Simulation summary

Formula; Case; Functional; Remark; Result
amorphous InGaZnO4 of low density (5.53 g/cm³); "O atom (bonded to 2 In and 2 Ga; 2.83 Å from the defect) at an O vacancy holding two H (charge +2; as one H on metal and a hydroxyl; the missing O was bonded to 3 In and 1 Ga; nearest metals Ga at 1.9 Å, In at 2.3 Å, In at 2.4 Å, In at 2.6 Å and In at 3.5 Å)"; LAK on r²SCAN geometries; "such values missed their lab check; a learned potential made the glass; includes a lasting rearrangement of the glass"; ¹⁷O quadrupole coupling constant (C_Q) 3.70 MHz
amorphous mixed oxide of indium, gallium and zinc in the atomic proportions 1:3:2; "O atom (bonded to 3 Ga; 2.51 Å from the defect) at an O vacancy holding two H (charge 0; as two H on metals; the missing O was bonded to 2 Ga and 1 Zn; nearest metals Ga at 1.7 Å, Zn at 2.0 Å, Ga at 2.0 Å, Ga at 3.1 Å and In at 3.4 Å)"; HSE06 on r²SCAN geometries; "such values missed their lab check; a learned potential made the glass"; ¹⁷O quadrupole coupling constant (C_Q) 3.85 MHz
amorphous mixed oxide of indium, gallium and zinc in the atomic proportions 5:1:6; "O atom (bonded to 3 Zn; 3.59 Å from the defect) at interstitial H (charge -1; as H on metal; nearest metals Zn at 1.7 Å, Zn at 1.8 Å, Zn at 2.7 Å, Zn at 3.1 Å and Zn at 3.2 Å)"; HSE06 on r²SCAN geometries; "such values missed their lab check; a learned potential made the glass; usually not the lowest form at this charge"; ¹⁷O quadrupole coupling constant (C_Q) 4.37 MHz
amorphous In-Ga-Zn oxide (In:Ga:Zn = 1:2:1); "O atom (bonded to 1 In and 2 Ga; 3.98 Å from the defect) at an O vacancy holding one H (charge -1; as H on metal; the missing O was bonded to 1 In, 2 Ga and 1 Zn; nearest metals Ga at 1.6 Å, In at 1.8 Å, Ga at 2.1 Å, Zn at 2.6 Å and Zn at 3.6 Å)"; LAK on r²SCAN geometries; "such values missed their lab check; a learned potential made the glass; metals trap two of the electrons, and in HSE06 such forms are almost never as stable as charge +1"; ¹⁷O quadrupole coupling constant (C_Q) 5.08 MHz
amorphous In-Ga-Zn oxide (In:Ga:Zn = 1:1:4); O atom (bonded to 2 In and 1 Zn at 1.96 to 2.08 Å), defect-free, quenched sample 4; DFT (r2SCAN); "such values missed their lab check; a learned potential made the glass"; "¹⁷O quadrupole coupling constant (C_Q) 5.93 MHz; η_Q 0.64"
amorphous Ga-Zn-O with Ga:Zn = 1:2; O atom (bonded to 1 Ga and 2 Zn at 1.92 to 1.94 Å), quenched, defect-free, sample ID 2; DFT (r2SCAN); "such values missed their lab check; a learned potential made the glass"; "¹⁷O quadrupole coupling constant (C_Q) 5.04 MHz; η_Q 0.89"
amorphous mixed oxide of indium, gallium and zinc in the atomic proportions 3:1:2; "O atom (bonded to 3 Ga; 2.92 Å from the defect) at an O vacancy holding two H (charge +2; as one H on metal and a hydroxyl; the missing O was bonded to 2 In and 1 Ga; nearest metals Ga at 1.8 Å, In at 2.2 Å, In at 2.4 Å, Ga at 3.4 Å and Zn at 3.5 Å)"; HSE06 on r²SCAN geometries; "such values missed their lab check; a learned potential made the glass"; ¹⁷O quadrupole coupling constant (C_Q) 6.35 MHz
amorphous In-Ga oxide (In:Ga = 1:5); O atom (bonded to 3 Ga at 1.85 to 1.96 Å) (the higher in coupling of 2 such), defect-free, quenched sample 1; DFT (r2SCAN); "such values missed their lab check; a learned potential made the glass"; "¹⁷O quadrupole coupling constant (C_Q) 4.92 MHz; η_Q 0.68"